PaOI3(201) surface (space group C2/m) by r2SCAN+rVV10 → surface energy 0.1 J/m²
CuScI4(201) surface (space group C2/m) by r2SCAN+D4 → surface energy 0.1 J/m²
Ni3Ga2Al (space group P1), (10-6) surface, no spin by r2SCAN → surface energy 1.8 J/m²
WMo2Ni3Pd3(001) surface (space group Pmmn), spin-unpolarized by r2SCAN → surface energy 2.1 J/m²